crystal  symmetry  method  remark  result
ZrEuS3  #62  HSE  -  electronic permittivity 8.58; refractive index 2.93; birefringence 0.138; reflectance below the gap 0.241; electronic polarisability 19.6 Å³ per formula unit
NaKS2O7  #2  HSE  -  electronic permittivity 2.21; refractive index 1.49; birefringence 0.045; reflectance below the gap 0.038; electronic polarisability 10.5 Å³ per formula unit
SnTiSr2O6  #12  r²SCAN  -  electronic permittivity 4.54; ionic permittivity 24.6; refractive index 2.13; birefringence 0.012; reflectance below the gap 0.130; electronic polarisability 16.3 Å³ per formula unit
BeCd3S4  #121  r²SCAN  -  electronic permittivity 5.43; ionic permittivity 3.64; refractive index 2.33; birefringence 0.021; reflectance below the gap 0.159; electronic polarisability 25.1 Å³ per formula unit
PtAuTeO6  C2/c  r2SCAN and HSE06  -  electronic permittivity 6.20; ionic permittivity 4.08; refractive index 2.49; birefringence 0.279; reflectance below the gap 0.182; electronic polarisability 17.4 Å³ per formula unit
Ta2Ir2GaSb  I-42d  HSE  -  electronic permittivity 15.5; refractive index 3.94; birefringence 0.008; reflectance below the gap 0.354; electronic polarisability 22.4 Å³ per formula unit
BaSr2As2O8  #166  r²SCAN  has imaginary modes  electronic permittivity 3.21; refractive index 1.79; birefringence 0.011; reflectance below the gap 0.081; electronic polarisability 19.0 Å³ per formula unit; highest polar longitudinal frequency 886 cm-1
SrW2O6  C2/m  HSE  -  electronic permittivity 4.29; refractive index 2.07; birefringence 0.553; reflectance below the gap 0.122; electronic polarisability 16.2 Å³ per formula unit
TiHf3O8  #121  HSE  -  electronic permittivity 4.59; refractive index 2.14; birefringence 0.109; reflectance below the gap 0.132; electronic polarisability 17.0 Å³ per formula unit
Bi2CaO4  #15  HSE  -  electronic permittivity 4.29; refractive index 2.07; birefringence 0.153; reflectance below the gap 0.121; electronic polarisability 15.4 Å³ per formula unit
Al3BC3  #194  HSE  -  electronic permittivity 5.99; refractive index 2.45; birefringence 0.472; reflectance below the gap 0.176; electronic polarisability 11.8 Å³ per formula unit
MgY4S7  #8  HSE  -  electronic permittivity 5.95; refractive index 2.44; birefringence 0.083; reflectance below the gap 0.175; electronic polarisability 39.5 Å³ per formula unit
Ga2CrSbO8  Cmmm  HSE  -  electronic permittivity 5.91; refractive index 2.43; birefringence 0.503; reflectance below the gap 0.174; electronic polarisability 18.1 Å³ per formula unit
ZnInGaSe2S2  P1  HSE  -  electronic permittivity 5.75; refractive index 2.40; birefringence 0.031; reflectance below the gap 0.169; electronic polarisability 25.0 Å³ per formula unit
Ag3SbO4  #91  r²SCAN  has imaginary modes  electronic permittivity 6.06; refractive index 2.46; birefringence 0.002; reflectance below the gap 0.178; electronic polarisability 16.7 Å³ per formula unit; highest polar longitudinal frequency 633 cm-1
Sn2(PO4)Cl (tin(II) chloride phosphate)  #40  HSE  -  electronic permittivity 3.95; refractive index 1.99; birefringence 0.088; reflectance below the gap 0.109; electronic polarisability 16.9 Å³ per formula unit
Sm4O4Se3  Amm2  r²SCAN  -  electronic permittivity 7.49; ionic permittivity 14.2; refractive index 2.74; birefringence 1.263; reflectance below the gap 0.216; electronic polarisability 34.5 Å³ per formula unit
InY3O6  #36  r²SCAN  -  electronic permittivity 4.12; ionic permittivity 11.6; refractive index 2.03; birefringence 0.089; reflectance below the gap 0.116; electronic polarisability 16.8 Å³ per formula unit
SnCsS3  #2  HSE  -  electronic permittivity 4.51; refractive index 2.12; birefringence 0.376; reflectance below the gap 0.129; electronic polarisability 19.4 Å³ per formula unit
AgBO2 (silver metaborate)  #122  r²SCAN  -  electronic permittivity 4.31; ionic permittivity 7.50; refractive index 2.08; birefringence 0.002; reflectance below the gap 0.122; electronic polarisability 4.62 Å³ per formula unit
CrB2O4  C2/c  r2SCAN+U and HSE06  -  electronic permittivity 3.33; ionic permittivity 4.75; refractive index 1.83; birefringence 0.048; reflectance below the gap 0.085; electronic polarisability 6.08 Å³ per formula unit
Zr2ZnAg2F14  #12  HSE  -  electronic permittivity 2.62; refractive index 1.62; birefringence 0.218; reflectance below the gap 0.056; electronic polarisability 23.0 Å³ per formula unit
SrH4P2O6  #2  HSE  -  electronic permittivity 2.46; refractive index 1.57; birefringence 0.061; reflectance below the gap 0.049; electronic polarisability 11.4 Å³ per formula unit
MnRb2Br4  #139  HSE  -  electronic permittivity 2.96; refractive index 1.72; birefringence 0.038; reflectance below the gap 0.070; electronic polarisability 22.4 Å³ per formula unit